Computed values

[PBEsol] V4In2CN in P-3m1: density of states within about 0.2 eV of the Fermi energy = 0.704 states/eV per atom, Hill shear modulus = 101.2 GPa, Hill Young's modulus EH = 253.3 GPa, elastic tensor component C11 = 298.9 GPa, elastic tensor component C12 = 92.46 GPa, elastic tensor component C13 = 114.2 GPa
[HSE06] (100)-oriented MgZnGa surface in C2/m, no. 12, d_slab = 11.3 Å: density of states within about 0.2 eV of the Fermi energy = 0.267 states/eV per atom
[HSE06] (100)-oriented RuNiSi surface in Pnma, no. 62, d_slab = 8.2 Å: density of states within about 0.2 eV of the Fermi energy = 0.562 states/eV per atom
[WC] MgPtIn in I4mm, no. 107: density of states within about 0.2 eV of the Fermi energy = 0.299 states/eV per atom, mean Fermi velocity ⟨vF⟩ = 8.677 10⁵ m/s
[r²SCAN+SOC] RhPtGe2 in Pmn21, no. 31: density of states within about 0.2 eV of the Fermi energy = 0.164 states/eV per atom
[r2SCAN] (001)-oriented Ni8ZnSi2 surface in Immm, no. 71, d_slab = 10.6 Å: density of states within about 0.2 eV of the Fermi energy = 1.001 states/eV per atom
[LDA] Ru4Ni in Immm, (010) surface, 5.5 Å film: density of states within about 0.2 eV of the Fermi energy = 1.671 states/eV per atom
[optB88-vdW] HfAgZn, (10-10) thin film, roughly 13 angstroms thick, using the ordered phase's crystallographic axes, outermost silver atoms replaced by gold: density of states within about 0.2 eV of the Fermi energy = 0.643 states/eV per atom
[PBEsol] (100)-oriented Ta3Nb2Fe surface in Cmmm, no. 65, d_slab = 9.0 Å: density of states within about 0.2 eV of the Fermi energy = 1.123 states/eV per atom, near-EF spin polarization = 1.56 %, maximum local spin moment = 0.724 μB
[HSE06] Pd7Cu4In in P-1, (001) surface, 13.2 Å film: density of states within about 0.2 eV of the Fermi energy = 0.228 states/eV per atom
[rev-vdW-DF2] (0001)-oriented Au6AgSn8 surface in R-3, no. 148, d_slab = 12.5 Å: density of states within about 0.2 eV of the Fermi energy = 0.454 states/eV per atom
[PBEsol] Sr2YS3 in P-3m1, no. 164: density of states within about 0.2 eV of the Fermi energy = 0.243 states/eV per atom, Hill shear modulus = 43.50 GPa, Hill Young's modulus EH = 107.5 GPa, elastic tensor component C11 = 121.5 GPa, elastic tensor component C12 = 33.05 GPa, elastic tensor component C13 = 46.82 GPa
[vdW-DF2] Ag3Br2Cl2 in P-1, (110) surface, 9.2 Å film: density of states within about 0.2 eV of the Fermi energy = 0.740 states/eV per atom
[PBEsol] ZrTa2WC4, (11-20) thin film, t ≈ 8 Å, outermost Ta atoms replaced with Nb: density of states within about 0.2 eV of the Fermi energy = 0.476 states/eV per atom
[HSE06] (110)-oriented CsCl-type OsAl surface, d_slab = 6.4 Å: density of states within about 0.2 eV of the Fermi energy = 0.636 states/eV per atom
[optB88-vdW] (101)-oriented Mg2Sc2Ir4B surface in I4/mmm, no. 139, d_slab = 18.7 Å: density of states within about 0.2 eV of the Fermi energy = 0.246 states/eV per atom